Computed values

CoAl (Pm-3m), free-standing 0.8 nm thick (110) film, 4 atomic layers, with 8.9 N atoms/nm² adsorbed in an ordered layer on the top face by RPBE on rescaled PBEsol geometries (remark: not checked against measurements) => nitrogen adsorption energy ΔE_ads per adatom (referenced to ½ N₂, negative if favorable, without zero-point correction) 0.54 eV
nickel monosilicide (NiSi) (Pnma, no. 62), free-standing (010) nanofilm (thickness 0.67 nm), thickness: 4 atomic layers, adsorbate: N (ordered, top side only), coverage: 3.5 atoms/nm² by RPBE on rescaled r2SCAN geometries (remark: not checked against measurements) => nitrogen adsorption energy ΔE_ads per adatom (referenced to ½ N₂, negative if favorable, without zero-point correction) -0.64 eV